DFT results

TiWAl6 in P4/mmm by PBE => lattice constant a 3.820 Å, lattice constant c 8.459 Å